{"compound": "Sc4In3N7", "space_group": "I4/mmm", "system": "at 6 GPa", "method": "DFT (LDA)", "electron effective mass [m_e]": 0.28}
{"compound": "C3H9ClSn", "space_group": "P2_1/m, no. 11", "method": "rVV10", "electron effective mass [m_e]": 0.59}
{"compound": "Pb3CdTe4", "space_group": "Amm2", "method": "r²SCAN+rVV10", "electron effective mass [m_e]": 0.35}
{"compound": "IO6ScSn", "space_group": "P312, no. 149", "method": "WC", "electron effective mass [m_e]": 0.72}